rhombohedral Al2MgTe2S2 (R-3m) by DD-RSH-CAM with spin-orbit coupling -> calculated DD-RSH-CAM direct–fundamental gap difference Eg,dir − Eg 0.81 eV
zircon-type VYO4 by DD-RSH-CAM with spin-orbit coupling -> calculated DD-RSH-CAM direct–fundamental gap difference Eg,dir − Eg 0.00 eV